CaFe2O4-type Ho2BaO4, T/K = 300 | r²SCAN | phonon thermal conductivity in the a direction inside one 100 nm grain: 2.9 W m⁻¹ K⁻¹ | intragrain lattice thermal conductivity along b for a grain size of 100 nm: 7.1 W m⁻¹ K⁻¹ | lattice thermal conductivity κL of an individual 100 nm crystallite along the c axis: 2.5 W m⁻¹ K⁻¹
antiperovskite SnSc3C | r²SCAN | temperature coefficient of resistivity at 300 K: 0.41 % per K | volume resistivity at 77 K: 2.3 μΩ cm | ρ_wire (8 nm, 300 K, best of three axes): 59 μΩ cm | 300 K current-weighted mean free path of conduction electrons: 8.0 nm | Drude relaxation time at 300 K: 21 fs | electron thermal conductivity ke at 300 K (WF law): 29 W m⁻¹ K⁻¹
orthorhombic ZnCaBaSb2 (Cmc21), holes | r²SCAN+SOC (remark: The undoped crystal's own electrons and holes change the coefficient by 10 μV/K or more up to 10¹⁸ per cm³ at 300 K, up to 10¹⁹ at 600 K and up to 10¹⁹ at 900 K, and the second set's often at heavier doping and lower temperature too. Those values, of which some even have their sign reversed, hang on the gap, and on giving electrons and holes the same relaxation time. r2SCAN usually makes a gap too narrow. HSE06 gives these bands a gap of 0.36 eV) | thermopower S with 1e+18 carriers/cm³ at 300 K: 356 μV/K | thermopower S with 1e+19 carriers/cm³ at 300 K: 186 μV/K | thermopower S with 1e+20 carriers/cm³ at 300 K: 76 μV/K | thermopower S with 1e+21 carriers/cm³ at 300 K: 20 μV/K
orthorhombic Sr(OH)2·H2O (Pmc21), holes | HSE06+SOC | maximum power factor per unit relaxation time (PF/τ) at 300 K: 9.3 ×10¹⁰ W/(m K² s) | maximum power factor per unit relaxation time (PF/τ) at 600 K: 20 ×10¹⁰ W/(m K² s) | maximum power factor per unit relaxation time (PF/τ) at 900 K: 22 ×10¹⁰ W/(m K² s)
tetragonal Fe5B3 (I4/mcm) | r²SCAN | average on-site force constant of Fe: 222 N/m | average on-site force constant of B: 182 N/m
tetragonal InAuSe2 (P42/m), T/K = 300 | r²SCAN+rVV10 | cutoff frequency for 50% of the phonon heat transport: 25 1/cm | cutoff frequency for 90% of the phonon heat transport: 104 1/cm
MoRu3 (P-6m2) | r²SCAN | superconducting energy gap: 1.4 meV | relative variation of the superconducting energy gap Δ: 32 % | London magnetic penetration depth: 38 nm | coherence length ξ: 45 nm | γ (with electron-phonon mass enhancement): 16 mJ/(K² mol of formula units) | total DOS at the Fermi level (both spins): 0.96 per eV per atom
Cu2MnSnTe3S (Cm) | r²SCAN+rVV10 | vibrational free energy F_vib at T = 50 K: 25 meV/atom | vibrational free energy F_vib at T = 100 K: 18 meV/atom | vibrational free energy F_vib at T = 200 K: -7 meV/atom | vibrational free energy F_vib at T = 298 K: -43 meV/atom | vibrational free energy F_vib at T = 600 K: -197 meV/atom | vibrational free energy F_vib at T = 1000 K: -462 meV/atom